Simulation summary

We ran transition-state theory on rev-vdW-DF2 on V/TiN(111) (Ti-terminated, clean), single adatom (remark: the same calculation in r2SCAN+rVV10 missed its lab check on barriers; the program warned about an electronic state; only a scale, as the barrier is under 3 kT) and found that its single-path hopping rate in the most favourable direction at 400 °C is 2.2e+11 s⁻¹.
When C on Ga's site with added H near the interface of Al2O3 on GaN(0001) (1.3 Å deep in GaN, interface 1, Ga-face (0001) GaN/Al$_2$O$_3$) is calculated with HISS (remark: one site in one model; the passivant doesn't stay bonded at the defect; not checked against measurements), the binding energy of H relative to a free H atom (positive if bound), charge state +1 before and after binding is 2.63 eV.
We ran r2SCAN ΔSCF on an In atom (neighbours O at 2.11, 2.13, 2.16, 2.22, 2.33 and 2.39 Å; nearest metal Ga at 2.90 Å; 3.64 Å from the defect) at an O vacancy (charge +2; the missing O was bonded to 1 In, 2 Ga and 1 Zn; nearest metals Zn at 2.2 Å, Ga at 2.3 Å, Ga at 2.4 Å, In at 2.5 Å and Zn at 3.4 Å) in amorphous indium gallium zinc oxide with an atomic ratio of In:Ga:Zn = 3:1:2 (remark: not checked against measurements; a learned potential made the glass; without the cell's charged background, about 0.2 eV higher per unit of positive charge) and found that its E$_B$(In 3d) − ⟨E$_B$(In 3d, defect-free film)⟩ is 0.15 eV.
We ran ωB97M-V//ωB97X-D3(BJ) on gaseous InCl2(hfac) (name: dichloro(hexafluoroacetylacetonato)indium) and found that its change in cation energy upon geometry optimization from the neutral structure is -0.67 eV and its E(anion, optimized) − E(anion, neutral geometry) is -0.58 eV.
When interfacial diffusion of Pt at the Ru(0001)/TiN(111) coincidence interface with Ti-terminated TiN (commensurate 16:13 interface supercell, rotated 13.9°, TiN strained 0.3%/0.3%) is calculated with PBEsol (remark: the same calculation in r2SCAN missed its lab check; an idealized interface), the segregation energy from the energetically most favorable site in bulk ruthenium (negative if exothermic) is -0.66 eV.
When an In atom (with a share of the trapped electrons; neighbours O at 2.15, 2.17, 2.18, 2.22 and 2.38 Å; nearest metal In at 3.16 Å; 1.99 Å from the defect) at an O vacancy holding one H (charge -1; as H on metal; the missing O was bonded to 3 In and 1 Zn; nearest metals In at 2.0 Å, In at 2.0 Å, Zn at 2.3 Å, In at 2.7 Å and Zn at 3.2 Å) in amorphous indium gallium zinc oxide with an atomic ratio of In:Ga:Zn = 4:2:3 is calculated with r²SCAN (remark: such values missed their lab check, which had only other elements; a learned potential made the glass; it may ionize in a larger cell; metals trap two of the electrons, and in HSE06 such forms are almost never as stable as charge +1), the ¹¹⁵In quadrupolar coupling constant C_Q is 182 MHz and the asymmetry parameter η of the electric field gradient tensor is 0.42.
When interstitial H (charge -1; 2.5 Å into the 4H-SiC from the interface at the Si face (0001) of 4H-SiC; nearest its centre are H at 0.0 Å, Si at 1.7 Å and Si at 1.8 Å) in a stack of nitrogen-containing SiO$_2$ on the ±(0001) surfaces of 4H-SiC is calculated with PBEsol on HSE06 geometries (remark: atoms' shifts narrowly missed their lab check; one small model of the interface), the defect-induced Si 2p BE shift without final-state effects (mean of 2 atoms 3.5 Å from the defect center) is -0.42 eV, the change in initial-state C 1s binding energy caused by the defect at one atom 3.6 Å from its centre is -0.36 eV and the defect-induced Si 2p BE shift without final-state effects (mean of 3 atoms 3.6 Å from the defect center) is -0.42 eV.
When a short-circuited metal-insulator-metal stack (metal: W(110), insulator: wurtzite Al$_{0.67}$Sc$_{0.33}$N(0001)) (8 cation planes thick, ordered alloy with zigzag chains of the rarer cation, bcc W strained to fit the film, abrupt single-domain model, with 1 N added for each outermost cation at its top interface) is calculated with PBEsol on r2SCAN+rVV10 geometries (remark: not checked against measurements; an electrode reconstructed; such voltages were far off in lab checks, mostly with the wrong sign), the built-in potential at zero displacement field (top minus bottom electron barrier) is 0.91 V.